Q: What does DFT-r2SCAN give for BaPtIrO6 (space group P312)?
A: The m$_h$ (∥ ab) is 4.5 m_e.

Task: estimate the r²SCAN+rVV10 result for RbAgThSe$_3$ (space group Cmcm, no. 63).
Answer: m$_h$* along a 0.43 m_e, m$_h$* (∥ c) 1.6 m_e and effective mass of holes in the b direction 11 m_e